According to r²SCAN, Ba4SiGeO8 (Pmn21) (at 8 GPa) has a lowest ω$_{opt}$(Γ) (< 0 if imaginary) of 63.37 cm^-1.

At the HSE12s level, tetragonal BaMg$_2$Au$_2$ (I4/mmm) shows a lowest ω$_{opt}$(Γ) (< 0 if imaginary) of 65.12 cm^-1.